[PBE0-D3(BJ)/SMD//B3LYP-D4] aqueous cleavage of the Si-H bond of SiH(SiH3)2-H (a cluster model of silicon) by F⁻ with NH4⁺, 3 further explicit waters, etchant at 1 mol/L, its parts already together, associative path (remark: this method missed its lab check): Δ‡G at 25 °C (greatest increase from the reactants or any preceding local minimum) = 96.7 kJ/mol, log10(k_Eyring/s⁻¹) per bond at 25 °C with 1 mol/L pre-associated etchant = -4.1
[ωB97M-V/SMD//B3LYP-D4] aqueous SiCl₂(OH)-Cl + OH⁻ reaction (Si-Cl bond broken), 3 further explicit waters, etchant at 1 mol/L, associative path (remark: this method missed its lab check): Δ‡G at 25 °C (greatest increase from the reactants or any preceding local minimum) = 68.7 kJ/mol, log10 of the pseudo-first-order Eyring rate constant per bond in s⁻¹ at 25 °C and 1 mol/L etchant = 0.8